DFT results

[DFT (PBEsol)] BaSbH (P1), +3% biaxial strain in the (010) plane: ⟨σ∥⟩ (tension positive) = 1.257 GPa
[DFT (PBEsol)] Ba2HgAs2 (Cmc2_1), (001) in-plane biaxial strain of -2.4%, no out-of-plane cell relaxation: ⟨σ∥⟩ (tension positive) = -2.684 GPa
[HSE06 hybrid DFT] ζ′-Au5Sn, biaxial ε∥ = +1.5%, (0001) plane: ⟨σ∥⟩ (tension positive) = 1.727 GPa
[r2SCAN meta-GGA] ordered Cd0.8Hg0.2S0.8Te0.2 (Cm), (001) in-plane biaxial strain of +1.6%, no out-of-plane cell relaxation: ⟨σ∥⟩ (tension positive) = 1.838 GPa
[DFT (PBEsol)] Mn2CoGe (P4/mmm), (001) in-plane biaxial strain of +3%, no out-of-plane cell relaxation: ⟨σ∥⟩ (tension positive) = 11.39 GPa
[MACE-MPA-0+D3(BJ) (machine-learned potential)] SnSi3O8 (C2), +4.5% biaxial strain in the (001) plane, other dimensions held: ⟨σ∥⟩ (tension positive) = 0.899 GPa
[DFT (PBEsol)] TiMo2TaSi4 (Pmm2), biaxial ε∥ = -2.4%, (100) plane: ⟨σ∥⟩ (tension positive) = -6.519 GPa
[r2SCAN meta-GGA] sodium antimony disulfide (C2/m), biaxial ε∥ = +1.5%, (001) plane: ⟨σ∥⟩ (tension positive) = 1.251 GPa
[DFT (PBEsol)] Ti2Co3Al (P4/mmm), biaxial ε∥ = -2.25%, (001) plane: ⟨σ∥⟩ (tension positive) = -3.054 GPa
[DFT-LDA] ordered Hf0.5Zr0.5IrCoIn (P-4m2), biaxial ε∥ = -0.8%, (001) plane: ⟨σ∥⟩ (tension positive) = -0.469 GPa
[r2SCAN meta-GGA] YbScRh2Te2 (P-4m2), +1% biaxial strain in the (001) plane: ⟨σ∥⟩ (tension positive) = 1.790 GPa
[DFT (PBEsol)] Ti3Cu (Pm-3m), biaxial ε∥ = -1%, (110) plane (remark: doubtful): ⟨σ∥⟩ (tension positive) = -1.032 GPa
[r2SCAN meta-GGA] SrCuO6I (P-31c), biaxial ε∥ = -3%, (0001) plane: ⟨σ∥⟩ (tension positive) = -7.527 GPa
[r2SCAN meta-GGA] U3ReO12 (Im-3m), (110) in-plane biaxial strain of +2.25%, no out-of-plane cell relaxation: ⟨σ∥⟩ (tension positive) = 7.115 GPa
[DFT (PBEsol)] Lu4CuIn3 (P4/mmm), biaxial ε∥ = +2.4%, (001) plane: ⟨σ∥⟩ (tension positive) = 1.435 GPa
[DFT (PBEsol)] Ni2GeSi (P4/nmm), +1.5% biaxial strain in the (001) plane: ⟨σ∥⟩ (tension positive) = 3.981 GPa
[r2SCAN+rVV10] Mo4S3SeTe4 (P3m1), +3% biaxial strain in the (0001) plane: ⟨σ∥⟩ (tension positive) = 5.356 GPa
[DFT (PBEsol)] Ge5C7 (Cm), -1.2% biaxial strain in the (001) plane: ⟨σ∥⟩ (tension positive) = -2.916 GPa
[DFT (PBEsol)] PdSn4 (Ccce), biaxial ε∥ = +2%, (001) plane: ⟨σ∥⟩ (tension positive) = 1.283 GPa
[r2SCAN meta-GGA] CaPdBN (P4/nmm), biaxial ε∥ = +3%, (110) plane: ⟨σ∥⟩ (tension positive) = 7.806 GPa
[r2SCAN meta-GGA] Hf2GeSiO8 (I-4), +1% biaxial strain in the (001) plane: ⟨σ∥⟩ (tension positive) = 4.998 GPa
[DFT (PBEsol)] FeZn6 (Fm-3m), biaxial ε∥ = +2%, (111) plane: ⟨σ∥⟩ (tension positive) = 4.028 GPa
[rVV10] ordered Ti0.25Zr0.75S0.25Se1.75 (P3m1), (0001) in-plane biaxial strain of +3.6%, no out-of-plane cell relaxation: ⟨σ∥⟩ (tension positive) = 4.120 GPa
[DFT (PBEsol)] Co2Pt (P-3m1), biaxial ε∥ = +2%, (0001) plane: ⟨σ∥⟩ (tension positive) = 9.118 GPa
[DFT (PBEsol)] BaNiO2 (Cmcm), +2.4% biaxial strain in the (100) plane, other dimensions held: ⟨σ∥⟩ (tension positive) = 4.517 GPa
[r2SCAN meta-GGA] ordered Hf1.5Ti0.5CS (P-3m1), biaxial ε∥ = -1.2%, (0001) plane: ⟨σ∥⟩ (tension positive) = -4.780 GPa
[DFT (PBEsol)] Ag3Au3In2 (C2), biaxial ε∥ = +2%, (001) plane: ⟨σ∥⟩ (tension positive) = 1.649 GPa
[DFT (PBEsol)] Ti3Cu4 (I4/mmm), -2.4% biaxial strain in the (001) plane (remark: doubtful): ⟨σ∥⟩ (tension positive) = -4.994 GPa
[r2SCAN meta-GGA] InGa3N3Sb (Cm), +2.4% biaxial strain in the (001) plane, other dimensions held: ⟨σ∥⟩ (tension positive) = 3.035 GPa
[r2SCAN meta-GGA] cubic BTO (Pm-3m), biaxial ε∥ = -2.4%, (001) plane: ⟨σ∥⟩ (tension positive) = -9.504 GPa
[DFT (PBEsol)] Ba6SnO8 (Fm-3m), (001) in-plane biaxial strain of +3%, no out-of-plane cell relaxation: ⟨σ∥⟩ (tension positive) = 4.672 GPa
[DFT (PBEsol)] PdNi2 (P-3m1), biaxial ε∥ = -0.75%, (0001) plane: ⟨σ∥⟩ (tension positive) = -3.188 GPa